the gas-phase reaction AlCl3(thf) → AlCl3 + THF (thf: tetrahydrofuran) was studied in a collision-limit estimate on PBE0-D3(BJ) (remark: not checked against measurements), where its upper bound on log10(k∞/s⁻¹) at 200 °C equals 1.8, its upper bound on log10(k∞/s⁻¹) at 300 °C equals 4.7 and its upper bound on log10(k∞/s⁻¹) at 400 °C equals 6.7.